transition-state theory on rev-vdW-DF2//r2SCAN+rVV10 predicts that the reaction SiCl2(g) + H* → SiHCl2* (insertion in a surface bond) at a surface Si atom at a step's edge on H-covered Si(001)-2×1 with unrebonded SB steps (4.73 nm² cell) (remark: not checked against measurements) has a log10 r (r in s⁻¹ per free site), from the gas phase at 1 Torr and 400 °C of -1.0, a log10 r (r in s⁻¹ per free site), from the gas phase at 1 Torr and 600 °C of -0.5, a log10 r (r in s⁻¹ per free site), from the gas phase at 1 Torr and 800 °C of -0.1, a log10 r (r in s⁻¹ per free site), from the gas phase at 1 Torr and 1000 °C of 0.2, a log10 of the rate coefficient in s⁻¹ for crossing the barrier out of the adsorbed state at 400 °C of 6.9 and a log10 of the rate coefficient in s⁻¹ for crossing the barrier out of the adsorbed state at 600 °C of 8.1.
transition-state theory on HSE06-D3(BJ)//r2SCAN+rVV10 gives the reaction O-SiMe3* + SiH2Cl2 → O-SiH2Cl* + SiMe3Cl (inhibitor's displacement; following O-H* + SiMe3(NMe2) → O-SiMe3* + HNMe2; the grafted Si is bonded to one O of the surface) on α-cristobalite SiO2(101) with 4.9 single silanols per nm² (1.63 nm² cell) (remark: not checked against measurements) a log10 r (r in s⁻¹ per free site), from the gas phase at 1 Torr and 100 °C of -25.5, a log10 r (r in s⁻¹ per free site), from the gas phase at 1 Torr and 200 °C of -20.2, a log10 r (r in s⁻¹ per free site), from the gas phase at 1 Torr and 300 °C of -16.8, a log10 r (r in s⁻¹ per free site), from the gas phase at 1 Torr and 400 °C of -14.3, a log10 of the rate coefficient in s⁻¹ for crossing the barrier out of the adsorbed state at 100 °C of -20.5 and a log10 of the rate coefficient in s⁻¹ for crossing the barrier out of the adsorbed state at 200 °C of -13.9.
transition-state theory on RPBE//r2SCAN+rVV10 predicts that the reaction SiH2Cl2(g) → SiH2Cl* + Cl* (dissociative adsorption; SiH2Cl goes to the Si atom and Cl to the Ge atom) at neighbouring atoms of two dimers in one row (bare Si and bare Ge) on otherwise H-passivated Si(001)-2×1 surface (2.36 nm² cell) (remark: r2SCAN+rVV10 missed its lab check on barriers) has a log10 r (r in s⁻¹ per free site), from the gas phase at 1 Torr and 400 °C of -1.9, a log10 r (r in s⁻¹ per free site), from the gas phase at 1 Torr and 600 °C of -1.1, a log10 r (r in s⁻¹ per free site), from the gas phase at 1 Torr and 800 °C of -0.6 and a log10 r (r in s⁻¹ per free site), from the gas phase at 1 Torr and 1000 °C of -0.1.